{"formula": "underdense amorphous InGaZnO₄ of density 5.24 g/cm³", "case": "O atom (neighbours Ga at 1.84 Å (which has 4 O), Ga at 1.93 Å (5 O), In at 2.11 Å (5 O); 2.54 Å from the defect) at an O vacancy holding one H (charge +1; as H on metal; the missing O was bonded to 1 In, 1 Ga and 1 Zn; nearest metals Zn at 1.9 Å, In at 2.2 Å, Zn at 2.7 Å, Ga at 2.9 Å and In at 3.2 Å)", "xc": "HSE06 on r2SCAN geometries", "remark": "such values missed their lab check; a learned potential made the glass", "quadrupole coupling C_Q of ¹⁷O [MHz]": 3.76, "field-gradient asymmetry η": 0.26}